Simulation summary

At the B3LYP-D4/C-PCM level, Si–Si bond cleavage in SiF3-Si(SiH3)2GeH3 (SiGe cluster model) by H2O in aqueous solution (3 further explicit waters, in pure water, associative path) (remark: this method missed its lab check) shows a free-energy increase ΔG at 25 °C between the two states identified by ωB97M-V as setting the barrier of 95.3 kJ/mol.
At the ωB97M-V/SMD//B3LYP-D4 level, the second reaction intermediate of aqueous-phase cleavage of VO(OH)2-OVO(OH)2, a V2O5 cluster model, at the V-O bond by H2O2 with its O-O bond preserved (3 further explicit waters, etchant at 1 mol/L, a path on which the metal first binds the new group; at this point: with the bond whole and a new group other than water on the metal) shows a Wiberg index of the scissile V–O bond to the leaving group of 0.98.
According to DD-r2SCAN, Ag on Cd's site in zinc-blende CdTe (F-43m) (net spin 1 μB at charge 0 and 0 μB at charge -1) has a mass-weighted displacement ΔQ between charge states 0 and -1 of 2.37 amu^½ Å and a maximum ionic displacement between the 0 and -1 charge states of 0.06 Å.
According to r2SCAN ΔSCF, a Ga atom (neighbours O at 1.82, 1.84, 1.90 and 1.95 Å; nearest metal Ga at 3.06 Å; 2.1 Å from the defect) at an O vacancy (charge +2; the missing O was bonded to 2 Ga and 1 Zn; nearest metals Zn at 2.1 Å, Ga at 2.1 Å, Ga at 2.5 Å, Ga at 3.1 Å and Ga at 3.7 Å) in Ga-Zn-O in the amorphous phase (Ga:Zn at. ratio 1:1) (remark: not checked against measurements; a learned potential made the glass; includes a lasting rearrangement of the glass; without the cell's charged background, about 0.2 eV higher per unit of positive charge) has an EB(Ga 2p) − ⟨EB(Ga 2p, defect-free film)⟩ of 0.69 eV.
According to RPBE//rev-vdW-DF2, Cp adsorbed on Mo/Si-terminated tetragonal MoSi2(110) (remark: the same calculation in rev-vdW-DF2 missed its lab check) has a formation energy ΔEf with respect to gaseous CH4 and H2 of 6.64 eV.
According to PBEsol (partly with r2SCAN force constants) + T-matrix and Boltzmann transport, a sodium-on-carbon substitution (Na_C) in 3C-SiC (#216) (charge +2, 1 unpaired electron, Na relaxed off the site, no free-carrier scattering, 1e20 defects/cm³) (remark: the same calculation in r2SCAN missed its lab check on dopants that give free carriers; the defect's scattering is probably a little low; leaves out scattering by the defect's spin or reorientation; from a small supercell, whose images affect the defect strongly; rough, as an atom is too loosely held to be harmonic) has an average rate of phonon scattering by defects at 2 THz of 0.74 ns⁻¹, an average rate of phonon scattering by defects at 3 THz of 20 ns⁻¹, an average rate of phonon scattering by defects at 4 THz of 56 ns⁻¹, an average rate of phonon scattering by defects at 6 THz of 120 ns⁻¹, an average rate of phonon scattering by defects at 8 THz of 150 ns⁻¹ and an average rate of phonon scattering by defects at 12 THz of 140 ns⁻¹.
According to LAK on r2SCAN geometries, an In atom (bonded to 6 O; 3.03 Å from the defect) at interstitial H (charge -1; as a hydroxyl; nearest metals In at 2.6 Å, In at 2.6 Å, Ga at 2.8 Å, Ga at 2.9 Å and In at 2.9 Å) in In-Ga-O in the amorphous phase (In:Ga at. ratio 2:1) (remark: such values missed their lab check, which had only other elements; a learned potential made the glass; it may ionize in a larger cell; metals trap two of the electrons, and in HSE06 such forms are almost never as stable as charge +1; includes a lasting rearrangement of the glass) has a ¹¹⁵In quadrupole coupling C_Q (eQV_zz/h) of 264 MHz.
At the DFT (r2SCAN) level, an O atom (bonded to 2 In and 1 Zn; 3.71 Å from the defect) at an O vacancy with one H 3.4 Å away (charge -1; as H on metal; the missing O was bonded to 4 Zn; the metals nearest to the vacant site are In at 1.8 Å, Zn at 1.9 Å, Zn at 1.9 Å, Zn at 2.7 Å and Zn at 3.1 Å) in amorphous In-Zn oxide (In:Zn = 1:3) (remark: such values missed their lab check; a learned potential made the glass; it may ionize in a larger cell; metals trap two of the electrons, and in HSE06 such forms are almost never as stable as charge +1; the sign means little, as η is near 1) shows an electric quadrupole coupling constant C_Q of the O-17 nucleus of -3.13 MHz and a quadrupole asymmetry parameter η of 0.95.